SiMe3Cl adsorbed on Ge(111), with one H on each top Ge atom (coverage 0.80 per nm², intact) was studied in r2SCAN+rVV10, where its minimum non-bonding separation of adsorbate Cl from surface H equals 3.08 Å.